Computed values

ScInCrWO8 (P3m1)
functional: r2SCANh
calculated band gap: 3.0 eV